Simulation summary

| Crystal | Case | Theory | Mean length of the S atom's bonds to the host (in the third atomic layer (between the dimer rows)) [Å] | Mean length of the S atom's bonds to the host (in the fourth atomic layer (between the dimer rows)) [Å] | Mean length of the S atom's bonds to the host (in the fourth atomic layer (under a dimer row)) [Å] | Average bond length between a S atom in the sixth atomic layer and its host neighbors [Å] | Mean length of the S atom's bonds to the host (in the ninth atomic layer) [Å] | Mean length of the S atom's bonds to the host (in the top atomic layer, without that site's H) [Å] |
|---|---|---|---|---|---|---|---|---|
| hydrogen-terminated Si(001)-2×1 surface | neutral S atom on Si's site, surface cell area 2.36 nm² | r2SCAN+rVV10 | 2.32 | 2.49 | 2.43 | 2.46 | 2.46 | 2.32 |